DFT results

bare a-InGaZnO4, surface O atom (bonded to Ga, and to Zr of the adsorbate; 0.3 Å above the adsorbate-free surface's top heavy atom) beside reacted ZrCp(NMe2)3 (split into C9H17N2Zr (on O and Zn) and C2H6N (on Ga)), surface coverage 0.86 nm⁻² by r2SCAN+rVV10 (remark: one small patch, and a learned potential made the glass; other products may be lower) → interatomic distance between bonded O and Ga atoms 1.83 angstrom, O(surface)-Zr(adsorbate) bond distance 1.89 angstrom